Calculated properties

amorphous In-Ga-Zn-O (In:Ga:Zn = 1:4:1), O atom (bonded to 3 Ga and 1 Zn at 1.87 to 2.46 Å), undefected host, quenched structure no. 1; DFT-r2SCAN (remark: such values missed their lab check; a learned potential made the glass); ¹⁷O QCC (C_Q): 3.20 MHz; quadrupolar asymmetry parameter ηQ: 0.48